Within DD-PBE0 on HSE06 geometries, the vacancy-Sc pair (V(O)–Sc(Zr)) in baddeleyite (ZrO2) (charge 0, spin 1/2, on the O site with 3 Zr at a mean 2.09 Å, about C1 symmetry, nucleus: O with 4 Zr at 2.11 to 2.28 Å, 4.97 Å from the atom with the most spin) (remark: the sign means little, as η is near 1) is found to have a quadrupole coupling eQVzz/h of ¹⁷O of -0.69 MHz.
Within r2SCAN on HSE06 geometries, Tc incorporated on the Al sublattice (Tc(Al)) in alpha-Al2O3 in #167 (charge +1, spin 3/2, about C3 symmetry, nucleus: O with 3 Al at 1.88 to 2.05 Å and 1 Tc at 2.00 Å, 2.0 Å from the atom with the most spin, mean of 3 alike) is found to have a quadrupole coupling eQVzz/h of ¹⁷O of 2.64 MHz and a net spin on the atom (in its Voronoi cell) of 0.069 electrons.
W on Hf's site in HfO2 in Pca21 (charge -1, spin 3/2, about C1 symmetry, nucleus: O with 3 Hf at 2.10 to 2.23 Å and 1 W at 2.23 Å, 2.23 Å from the atom with the most spin) was studied in r2SCAN on HSE06 geometries (remark: the electron may be partly the host's own), where its quadrupole coupling eQVzz/h of ¹⁷O equals -1.78 MHz and its net spin on the atom (in its Voronoi cell) equals 0.072 electrons.